Simulation summary

HSE gives F₁₆Ge₂HfMoO₂Te₃ (space group C2) a calculated band gap of 2.79 eV. vdW-DF-cx gives Cs₂La₂Te₃ (space group R-3m) a theoretical density of 4.81 g/cm³, an energy relative to competing phases of 73 meV/atom and a D(E_F) of 0.50 per eV per atom.